Simulation summary

formula & space group & case & functional & ionisation energy [eV] \\
\hline
Mg$_{2}$Ge$_{3}$O$_{8}$ & C2/m, no. 12 & (100) slab, 9.7-Å-thick slab & DFT-r2SCAN & 5.64 \\